Crystal  Symmetry  Case  Functional  Result
Ir2MnTe6  C2/m, no. 12  -  PBEsol+DMFT  largest lasting moment of a d shell in the paramagnet 3.218 μB; largest instantaneous moment of a d shell 3.442 μB
RbMo3Se3  P6_3/m, no. 176  -  PBEsol+DMFT  largest lasting moment of a d shell in the paramagnet 0.052 μB; largest instantaneous moment of a d shell 1.709 μB; mass enhancement of the quasiparticles 1.087
PdTl2  I4/mcm  -  PBEsol+DMFT  largest lasting moment of a d shell in the paramagnet 0.016 μB; largest instantaneous moment of a d shell 0.672 μB; mass enhancement of the quasiparticles 1.008
ZrRuAl  Cmcm, no. 63  neutral missing Ru atom, 36-site supercell  PBEsol+DMFT  largest lasting moment of a d shell in the paramagnet 0.068 μB; largest instantaneous moment of a d shell 1.472 μB